First-principles data

ordered Hf₁.₅Ti₁.₅MoN₄ in P2/m by SOGGA (remark: doubtful: the cell and its end members may not have kept one structure) => enthalpy of mixing ΔH_mix from the R3̄m end members Ti₃MoN₄ and Hf₃MoN₄ 21.47 meV atom⁻¹